Simulation summary

CsCl-type TaMo was studied in PBEsol, where its D(E) averaged from about 0.4 eV below to about 0.4 eV above E$_{F}$ equals 0.673 states/eV per atom, its Drude ħω_p (rms average over x, y and z) equals 8.187 eV, its (ρλ)_avg over directions equals 6.645 10⁻¹⁶ Ω m² and its enthalpy of mixing ΔH$_{mix}$ with respect to pure Im-3m molybdenum and Im-3m tantalum equals -191.1 meV/atom.
Within PW91, a neutral Ta vacancy in TaNbRu$_{6}$ [C2/m] (32 atoms per supercell) is found to have a D(E) averaged from about 0.4 eV below to about 0.4 eV above E$_{F}$ of 1.146 states/eV per atom.
A neutral Se-on-Sn antisite in TaSnSe4 [P-3m1] (24-atom cell) was studied in r²SCAN+rVV10, where its D(E) averaged from about 0.4 eV below to about 0.4 eV above E$_{F}$ equals 0.295 states/eV per atom.
A substitutional Si impurity at the As site in Rb$_{3}$As [P6$_{3}$/mmc] (substituted fraction x = 1/6) was studied in PBE (remark: doubtful), where its D(E) averaged from about 0.4 eV below to about 0.4 eV above E$_{F}$ equals 0.334 states/eV per atom.
Within r2SCAN, a substitutional Y impurity at the Cu site in CuZnO$_{2}$ [P3m1] (Y doping level: 25%) (remark: doubtful) is found to have a D(E) averaged from about 0.4 eV below to about 0.4 eV above E$_{F}$ of 0.487 states/eV per atom.
C15 TiCo$_{2}$ [Fd-3m] was studied in PBE, where its D(E) averaged from about 0.4 eV below to about 0.4 eV above E$_{F}$ equals 1.384 states/eV per atom.
alpha-WC was studied in PBE, where its D(E) averaged from about 0.4 eV below to about 0.4 eV above E$_{F}$ equals 0.154 states/eV per atom, its Drude ħω_p (rms average over x, y and z) equals 3.148 eV, its in-plane Drude plasma frequency equals 3.172 eV, its Drude plasma energy ħω_p along the c axis equals 3.099 eV, its (ρλ)_avg over directions equals 26.49 10⁻¹⁶ Ω m² and its ρλ perpendicular to the c-axis equals 25.17 10⁻¹⁶ Ω m².
Within PBEsol, HgPb2SnS4 [P2/m] is found to have a D(E) averaged from about 0.4 eV below to about 0.4 eV above E$_{F}$ of 0.176 states/eV per atom and a highest Gamma-point phonon wavenumber of the calculated cell of 236.1 1/cm.
IrCoNiSi6 [Imm2] was studied in PBE, where its D(E) averaged from about 0.4 eV below to about 0.4 eV above E$_{F}$ equals 0.254 states/eV per atom.
Within PBEsol, a substitutional B impurity at the C site in HfNbCN [P-6m2] (substituted fraction x = 1/8) is found to have a D(E) averaged from about 0.4 eV below to about 0.4 eV above E$_{F}$ of 0.170 states/eV per atom.
Within PBEsol, Sn$_{4}$S$_{5}$TeSe$_{2}$ [Cm] is found to have a D(E) averaged from about 0.4 eV below to about 0.4 eV above E$_{F}$ of 0.178 states/eV per atom.
Zr$_{4}$Co$_{7}$Ge$_{6}$ [Im-3m] was studied in LAK, where its D(E) averaged from about 0.4 eV below to about 0.4 eV above E$_{F}$ equals 0.440 states/eV per atom.
Within AM05, Ge$_{2}$SiC [P-4m2] is found to have a D(E) averaged from about 0.4 eV below to about 0.4 eV above E$_{F}$ of 0.078 states/eV per atom.
Within LDA, Ag3Au [P-3m1] is found to have a D(E) averaged from about 0.4 eV below to about 0.4 eV above E$_{F}$ of 0.266 states/eV per atom, a highest Gamma-point phonon wavenumber of the calculated cell of 186.9 1/cm and an enthalpy of mixing ΔH$_{mix}$ with respect to pure P63/mmc gold and P63/mmc silver of -23.70 meV/atom.
Within r²SCAN+rVV10, a neutral Sb-on-Se antisite in SbTaS$_{2}$Se$_{2}$ [P-6m2] (24 atoms per supercell) is found to have a D(E) averaged from about 0.4 eV below to about 0.4 eV above E$_{F}$ of 0.291 states/eV per atom.
Within PBEsol, V substituting for Hf in HfTi2N3 [I4/mmm] (1 in 5) is found to have a D(E) averaged from about 0.4 eV below to about 0.4 eV above E$_{F}$ of 0.419 states/eV per atom.
Within r2SCAN, TaV4Mo [F-43m] is found to have a D(E) averaged from about 0.4 eV below to about 0.4 eV above E$_{F}$ of 0.572 states/eV per atom.
Within optB88-vdW, a neutral Ga-on-Cu antisite in LaCuGa$_{3}$ [I4mm] (25 atoms per supercell) is found to have a D(E) averaged from about 0.4 eV below to about 0.4 eV above E$_{F}$ of 0.308 states/eV per atom.
Within r²SCAN+rVV10, Pd substituting for Cu in CuCo2BiO4 [P-1] (1 in 4) (remark: doubtful) is found to have a D(E) averaged from about 0.4 eV below to about 0.4 eV above E$_{F}$ of 0.218 states/eV per atom.
Within SCAN, Zn substituting for Be (13-fold site) in CdBe4Au3 [R3] (25% Zn) is found to have a D(E) averaged from about 0.4 eV below to about 0.4 eV above E$_{F}$ of 0.192 states/eV per atom.
Within r2SCAN, a neutral Ni vacancy in NiAs-type NiTe [P6$_{3}$/mmc] (32-atom supercell at +0.5% (0001) epitaxial strain) is found to have a D(E) averaged from about 0.4 eV below to about 0.4 eV above E$_{F}$ of 0.603 states/eV per atom.
Within r2SCAN, a neutral N vacancy in Zr2CN [P4/mmm] (32-atom cell) is found to have a D(E) averaged from about 0.4 eV below to about 0.4 eV above E$_{F}$ of 0.239 states/eV per atom.
HfZrN$_{2}$ [P-3m1] was studied in PBEsol, where its D(E) averaged from about 0.4 eV below to about 0.4 eV above E$_{F}$ equals 0.255 states/eV per atom.
A neutral Sn-on-Se antisite (next to 3 Sn) in SnGeSe$_{4}$ [P-3m1] (24 atoms per supercell) was studied in vdW-DF-C09, where its D(E) averaged from about 0.4 eV below to about 0.4 eV above E$_{F}$ equals 0.362 states/eV per atom.